{"formula": "NbRu6Si5", "sg": "Cmmm", "xc": "r²SCAN", "density ρ [g/cm3]": 8.940, "⟨dNN⟩ [Å]": 2.530, "a [Å]": 4.171, "unit-cell parameter b [Å]": 12.52, "c-axis lattice parameter [Å]": 5.973, "average of the 14 shortest interatomic distances from the Nb site [Å]": 2.762}